compound & space group & system & method & remark & result \\
\hline
TlAlPo$_{2}$ & I4/mcm, #140 & - & r2SCAN meta-GGA & - & volume 34 Å³/atom \\
Cd2Hg5Te7 & I-4m2 & neutral Hg-on-Te antisite (site 2 of 4), 28-atom cell & r2SCAN meta-GGA & - & computed gap between filled and empty levels 0.000 eV \\
Ga$_{2}$AlPAs$_{2}$ & C2, #5 & lead-for-aluminum substitution (PbAl), 1 out of 6 & HSE06 hybrid DFT & - & computed widest gap near the Fermi level 1.043 eV; computed gap between filled and empty levels 0.000 eV \\
TiNb$_{2}$Mo$_{3}$ & Cmm2, #35 & neutral molybdenum-site vacancy (VMo) (next to 8 Mo), 24-atom cell, chemical potentials of the pure elements & PET-OMat-S (machine-learned potential) & - & formation energy 3.5 eV \\
(010)-oriented Ti$_{3}$Ru surface & Immm, #71 & slab thickness = 6.7 Å & rMS-RPBEl & - & density of states within about 0.2 eV of the Fermi level 1.347 states/eV per atom \\
AgBO2 & I-42d & (110) surface, 8.2 Å film & GW (G0W0@r2SCAN) & - & computed smallest direct gap 3.907 eV \\
W$_{3}$Se$_{5}$Te & Cm, #8 & - & LC-ωPBE & - & computed band gap 5.3 eV \\
SrNiF4 & Cmc21 & (010) surface, 7.2 Å film & r2SCAN+rVV10 & not the ground state & magnetic moment 0.3 μB/atom \\
TaW$_{4}$MoN$_{6}$ & P$\bar{6}$m2, #187 & - & r2SCAN+SOC & - & density of states within about 0.4 eV of the Fermi level 0.474 states/eV per atom \\
Al2Si2O7 & - & (010) film, about 12 Å thick (on the ordered crystal's own axes), with Ga for the outermost Al & HSEsol & - & electron affinity 2.9 eV \\
(100)-oriented LaIn$_{6}$ surface & P4/nbm, #125 & slab thickness = 9.8 Å & r2SCAN meta-GGA & doubtful & density of states within about 0.2 eV of the Fermi level 0.496 states/eV per atom \\
GdYSc$_{2}$O$_{6}$ & Pmn2$_{1}$, #31 & - & HISS & - & volume 12 Å³/atom \\
BaMg$_{2}$AuSi & I4mm, #107 & cadmium-for-gold substitution (CdAu), 1 out of 5 & r2SCAN meta-GGA & - & lattice constant a 4.594 Å; lattice constant c 11.79 Å; mean distance from the doped site to its 5 nearest neighbours 2.902 Å; change in volume per atom 1.522 % \\
(110)-oriented Rb$_{4}$Hg$_{2}$O surface & C2/m, #12 & slab thickness = 12.4 Å & r2SCAN meta-GGA & - & work function 1.8 eV \\
AuGa$_{2}$Se$_{4}$ & P$\bar{4}$2m, #111 & - & r2SCAN meta-GGA & - & density of states within about 0.4 eV of the Fermi level 0.442 states/eV per atom \\
Hf$_{2}$CoCu$_{3}$Al$_{2}$ & P3m1, #156 & nickel-for-copper substitution (NiCu) (next to 3 Al, 3 Co, 1 Cu and 4 Hf), 1 out of 12 & r2SCAN meta-GGA & - & density of states within about 0.4 eV of the Fermi level 0.476 states/eV per atom \\
(110)-oriented YAlC surface & Cmcm, #63 & slab thickness = 13.0 Å & r2SCAN meta-GGA & - & work function 3.2 eV \\
(110)-oriented YScPt$_{2}$ surface & Fm$\bar{3}$m, #225 & slab thickness = 7.1 Å & HSE06 hybrid DFT & - & density of states within about 0.2 eV of the Fermi level 0.549 states/eV per atom \\
Li$_{3}$LaAs$_{2}$ & P$\bar{3}$m1, #164 & - & PET-OMat-S (machine-learned potential) & - & volume 19 Å³/atom \\
(10$\bar{1}$0)-oriented IrNi$_{5}$ surface & P$\bar{6}$2m, #189 & slab thickness = 3.8 Å & HSE06 hybrid DFT & doubtful & work function 4.4 eV \\
Heusler ScNi$_{2}$Ga & - & neutral nickel on the scandium site (NiSc), supercell of 32 atoms & r2SCAN meta-GGA & - & density of states within about 0.4 eV of the Fermi level 0.639 states/eV per atom \\
Pb$_{2}$CdSnTe$_{4}$ & P4mm, #99 & chlorine-for-tellurium substitution (ClTe) (next to 1 Cd, 1 Pb and 4 Sn), 1 out of 16 & MACE-MPA-0 (machine-learned potential) & - & substitution energy -0.9 eV \\
TaMoN & P4/nmm, #129 & rhenium-for-tantalum substitution (ReTa), 1 out of 8 & optB88-vdW & - & density of states within about 0.4 eV of the Fermi level 0.340 states/eV per atom \\
Li2O & Fm-3m & Cr substituting for Li, 1 in 32 & DFT (PBEsol) & - & substitution energy 4.3 eV \\
SrSn2Se3 & P-3m1 & (10-10) surface, 7.4 Å film & r2SCAN meta-GGA & - & ionization potential 5.0 eV \\
VMoF$_{6}$ & R$\bar{3}$, #148 & neutral molybdenum on the vanadium site (Mo$_{V}$), 32-atom cell, chemical potentials of the pure elements & r2SCAN+rVV10 & - & formation energy 3.0 eV \\
Y$_{5}$CuTe$_{4}$ & I4/m, #87 & silver-for-copper substitution (AgCu), 1 out of 4 & r2SCAN meta-GGA & - & density of states within about 0.4 eV of the Fermi level 0.517 states/eV per atom \\
Ta$_{2}$Nb$_{5}$MoAsP$_{7}$ & Cm, #8 & intermediate pair configuration & r2SCAN meta-GGA & - & shortest distance between the two Mo atoms 4.769 Å \\
Ta$_{3}$Mn & P4/mmm, #123 & - & optB88-vdW & - & density of states within about 0.4 eV of the Fermi level 0.720 states/eV per atom \\
Sc$_{2}$Mn$_{3}$Al & R$\bar{3}$m, #166 & neutral manganese-site vacancy (VMn), 24-atom cell, chemical potentials of the pure elements & PET-OMat-S (machine-learned potential) & - & formation energy 1.9 eV \\
Sc$_{5}$HfN$_{4}$ & C2/m, #12 & - & r2SCAN meta-GGA & - & volume 14 Å³/atom \\
Ruddlesden-Popper Ba$_{2}$ZrO$_{4}$ & - & cesium-for-barium substitution (CsBa), 1 out of 10 & BLYP & doubtful & net spin moment of the cell 0.989 μB \\